First-principles data

Task: estimate the r2SCAN result for B2 YMg [Pm-3m].
Answer: differential Raman cross section per unit volume of the strongest line 0 ×10⁻⁹ per cm per sr and spectrally integrated Raman efficiency (all bands) 0 ×10⁻⁹ per cm per sr

Task: estimate the r2SCAN+rVV10 result for Cu2MgSiTe3S [Cm].
Answer: vibrational free energy F_vib at T = 50 K 32 meV atom⁻¹, vibrational free energy F_vib at T = 100 K 27 meV atom⁻¹, vibrational free energy F_vib at T = 200 K 5 meV atom⁻¹, vibrational free energy F_vib at T = 298 K -27 meV atom⁻¹, vibrational free energy F_vib at T = 600 K -167 meV atom⁻¹ and vibrational free energy F_vib at T = 1000 K -412 meV atom⁻¹